Computed values

We ran HSE06 hybrid DFT on NbMo4 (space group R-3m) (remark: without LO-TO splitting) and found that its highest-frequency Γ mode without LO–TO splitting is 254 1/cm.

We ran PET-OMat-S (machine-learned potential) on Ti3ReAu2 (space group P4/mmm) and found that its compression modulus is 155 GPa.

When SrSn5 (space group P6/mmm) is calculated with DFT (PBEsol), the average volume per atom is 27.6 Å³/atom.

We ran HSE06 hybrid DFT on NaRhSe2 (space group R-3m) and found that its average volume per atom is 20.3 Å³/atom.